Calculated properties

SnCu3 (space group I4/mmm), neutral vacant Cu site (VCu) (site 1 of 2), 32-atom cell, Sn-rich by SOGGA (remark: doubtful: it includes the strain energy of another functional's geometry) → defect formation energy 0.39 eV
Sc3Pd2In3 (space group P-62m), (10-10) surface, 12.8 Å film by HISS (remark: doubtful: it includes the strain energy of another functional's geometry) → surface energy 1.58 J/m²
cubic ZrN by GGA-PBEsol → density of states within about 0.2 eV of the Fermi level 0.324 states/eV per atom, mean Fermi velocity 10.40 10⁵ m/s
Mo2Ru3Si3Ge2 (space group P2/m), neutral Si vacancy (next to 2 Ge, 2 Mo, 6 Ru and 4 Si), 30-atom cell, from the pure elements by GGA-PBEsol → defect formation energy 1.90 eV
NbVCo2Ge2 (space group Pm), neutral V-on-Nb antisite (site 4 of 4), 48-atom cell, from the pure elements by GGA-PBEsol → defect formation energy 0.45 eV
(110)-oriented BiAgSr surface (space group F-43m), 12.5 Å film by HSE06 hybrid DFT → calculated band gap 0.40 eV
W2NbS3Se3 (space group P3m1) by HSE06+D3(BJ) → density of states within about 0.4 eV of the Fermi level 0.212 states/eV per atom
(10-10)-oriented CoIrLa6 surface (space group R-3), 7.8 Å film by HISS → density of states within about 0.2 eV of the Fermi level 0.933 states/eV per atom
Fr3FeF6 (space group Fm-3m), (110) surface, 13.5 Å film by r2SCAN+rVV10 → ionization potential 5.53 eV
WLiFrO4 (space group I-4) by r2SCAN meta-GGA → lattice constant a 5.979 Å, lattice constant c 8.383 Å
Os7Sc4Ge6 (space group Im-3m), neutral vacant Os site (VOs) (6-fold site), 34-atom cell by r2SCAN meta-GGA → mean outward shift of the defect site's first shell of neighbours 0.061 Å, largest shift of a host atom 0.071 Å
Cu2AgAsSe4 (space group Fmm2) by OFR2 → density of states within about 0.4 eV of the Fermi level 0.287 states/eV per atom
Zr4Sn2CN (space group P-3m1) by PET-OMAD-S (machine-learned potential) → shear modulus (Hill average) 71.18 GPa, Young's modulus (Hill average) 180.6 GPa, elastic constant C11 207.7 GPa, elastic constant C12 81.89 GPa, elastic constant C13 89.85 GPa, elastic constant C33 233.2 GPa
(110)-oriented Cu2Ni3Co surface (space group P4mm), 5.2 Å film by GGA-PBEsol (remark: doubtful) → density of states within about 0.2 eV of the Fermi level 1.401 states/eV per atom, spin polarisation near the Fermi level -73.60 %
ordered EuZn2Si0.5Ge1.5 (space group Amm2) by HSE06 hybrid DFT → density of states within about 0.4 eV of the Fermi level 0.237 states/eV per atom, spin polarisation near the Fermi level 20.59 %, largest spin moment on one atom 6.969 μB
Ge5SSe3Te (space group R3m), (11-20) surface, 7.9 Å film by BLYP → ionization potential 4.62 eV